Computed values

According to r2SCAN+rVV10, Rb2Li2ThTe4 (space group #12) has an electrons per atom (filled shells, Rb 4p) of 6.0, a band centre from the valence band top (filled shells, Rb 4p) of -10.83 eV, an electrons per atom (filled shells, Th 6d) of 2.4, an electrons per atom (filled shells, Th 5f) of 0.6, a band centre from the valence band top (filled shells, Th 5f) of -0.72 eV and an electrons per atom (filled shells, Te 5s) of 1.7. At the DFT-r2SCAN level, Y3Zn9In2 (space group #71) shows an electrons per atom (filled shells, Y 4d) of 2.6, a band centre from the Fermi level (filled shells, Y 4d) of -1.99 eV, an electrons per atom (filled shells, Zn 3d) of 10, a band centre from the Fermi level (filled shells, Zn 3d) of -7.45 eV, an electrons per atom (filled shells, In 5s) of 1.4 and a band centre from the Fermi level (filled shells, In 5s) of -6.11 eV. According to r2SCAN+U, MnZrF6 (space group #148) has an electrons per atom (filled shells, Mn 3d) of 5.1, a band centre from the valence band top (filled shells, Mn 3d) of -1.36 eV, an electrons per atom (filled shells, Zr 4d) of 1.5, a band centre from the valence band top (filled shells, Zr 4d) of -5.15 eV, an electrons per atom (filled shells, F 2p) of 5.6 and a band centre from the valence band top (filled shells, F 2p) of -4.17 eV. According to DFT-r2SCAN, Y4Zn2In5 (space group #10) has an electrons per atom (filled shells, Y 4d) of 2.3, a band centre from the Fermi level (filled shells, Y 4d) of -1.88 eV, an electrons per atom (filled shells, Zn 3d) of 9.9, a band centre from the Fermi level (filled shells, Zn 3d) of -7.41 eV, an electrons per atom (filled shells, In 5s) of 1.2 and a band centre from the Fermi level (filled shells, In 5s) of -5.63 eV. According to r2SCAN+U, MgFe2O4 (space group #63) has an electrons per atom (filled shells, Fe 3d) of 5.7, a band centre from the valence band top (filled shells, Fe 3d) of -5.79 eV, an electrons per atom (filled shells, O 2p) of 5.3 and a band centre from the valence band top (filled shells, O 2p) of -2.91 eV. At the DFT-r2SCAN level, SrAg4Au2 (space group #65) shows an electrons per atom (filled shells, Ag 4d) of 9.9, a band centre from the Fermi level (filled shells, Ag 4d) of -4.69 eV, an electrons per atom (filled shells, Au 5d) of 9.8 and a band centre from the Fermi level (filled shells, Au 5d) of -4.55 eV. At the DFT-r2SCAN level, Ba2InO3F (space group #129) shows an electrons per atom (filled shells, Ba 5p) of 5.9, a band centre from the valence band top (filled shells, Ba 5p) of -11.14 eV, an electrons per atom (filled shells, In 5s) of 0.6, a band centre from the valence band top (filled shells, In 5s) of -5.04 eV, an electrons per atom (filled shells, In 5p) of 0.7 and a band centre from the valence band top (filled shells, In 5p) of -3.04 eV. According to DFT-r2SCAN, ScMgAgSn (space group #47) has an electrons per atom (filled shells, Sn 5p) of 3.6 and a band centre from the Fermi level (filled shells, Sn 5p) of -2.62 eV. According to r2SCAN+U, MnHfSnO6 (space group P42nm) has an electrons per atom (filled shells, Sn 5p) of 0.8, a band centre from the valence band top (filled shells, Sn 5p) of -4.32 eV, an electrons per atom (filled shells, O 2p) of 5.0 and a band centre from the valence band top (filled shells, O 2p) of -2.70 eV. At the r2SCAN+U level, Rb3PuO4 (space group #13) shows an electrons per atom (filled shells, Rb 4p) of 5.9, a band centre from the valence band top (filled shells, Rb 4p) of -10.68 eV, an electrons per atom (filled shells, Pu 6d) of 1.6, a band centre from the valence band top (filled shells, Pu 6d) of -2.92 eV, an electrons per atom (filled shells, Pu 5f) of 4.7 and a band centre from the valence band top (filled shells, Pu 5f) of -1.64 eV. According to DFT-r2SCAN, YScGa3 (space group #63) has an electrons per atom (filled shells, Y 4d) of 2.0, a band centre from the Fermi level (filled shells, Y 4d) of -2.03 eV, an electrons per atom (filled shells, Sc 3d) of 1.7, a band centre from the Fermi level (filled shells, Sc 3d) of -1.42 eV, an electrons per atom (filled shells, Ga 4s) of 1.0 and a band centre from the Fermi level (filled shells, Ga 4s) of -6.91 eV. At the DFT-r2SCAN level, BaLaMg10 (space group #47) shows an electrons per atom (filled shells, Ba 5p) of 6.0, a band centre from the Fermi level (filled shells, Ba 5p) of -14.01 eV, an electrons per atom (filled shells, La 5d) of 3.0, a band centre from the Fermi level (filled shells, La 5d) of -1.18 eV, an electrons per atom (filled shells, La 4f) of 0.1 and a band centre from the Fermi level (filled shells, La 4f) of -0.79 eV. According to DFT-r2SCAN, HfAu2Zn (space group #225) has an electrons per atom (filled shells, Hf 5d) of 3.4, a band centre from the Fermi level (filled shells, Hf 5d) of -3.02 eV, an electrons per atom (filled shells, Au 5d) of 9.6, a band centre from the Fermi level (filled shells, Au 5d) of -5.34 eV, an electrons per atom (filled shells, Zn 3d) of 10 and a band centre from the Fermi level (filled shells, Zn 3d) of -7.63 eV. According to r2SCAN+U, CdInVF6 (space group #5) has an electrons per atom (filled shells, V 3d) of 2.9, a band centre from the valence band top (filled shells, V 3d) of -2.39 eV, an electrons per atom (filled shells, F 2p) of 5.7 and a band centre from the valence band top (filled shells, F 2p) of -4.80 eV. According to DFT-r2SCAN, Ti2Sb (space group #129) has an electrons per atom (filled shells, Ti 3d) of 3.0, a band centre from the Fermi level (filled shells, Ti 3d) of -1.50 eV, an electrons per atom (filled shells, Sb 5s) of 1.5, a band centre from the Fermi level (filled shells, Sb 5s) of -10.47 eV, an electrons per atom (filled shells, Sb 5p) of 3.9 and a band centre from the Fermi level (filled shells, Sb 5p) of -3.82 eV. According to DFT-r2SCAN, PaCoAu (space group #63) has an electrons per atom (filled shells, Pa 6d) of 3.4, a band centre from the Fermi level (filled shells, Pa 6d) of -2.90 eV, an electrons per atom (filled shells, Pa 5f) of 1.6, a band centre from the Fermi level (filled shells, Pa 5f) of -1.59 eV, an electrons per atom (filled shells, Co 3d) of 7.8 and a band centre from the Fermi level (filled shells, Co 3d) of -2.11 eV.